DFT results

We ran r2SCAN on a (001)-oriented surface of Ti<sub>4</sub>Bi<sub>2</sub>NaKO<sub>12</sub> [Amm2] (remark: may be polar) and found that its specific surface energy is 0.86 J m-2.
We ran r2SCAN+rVV10 on dolomite-type SrSn(BO3)2 [R-3] and found that its E<sub>f</sub> is -2.67 eV atom⁻¹.
When a (11-1)-oriented surface of HgTlSe [C2/m] is calculated with r2SCAN, the specific surface energy is 0.21 J m-2.
We ran RPBE on Co<sub>5</sub>Fe<sub>3</sub> [Cmmm] (compare: elements) and found that its V<sub>0</sub> (RPBE) is 11.74 A^3/atom, its E<sub>form</sub> (GGA-RPBE) is -0.046 eV atom⁻¹ and its largest magnetic moment on any atom in GGA-RPBE is 2.84 μ_B.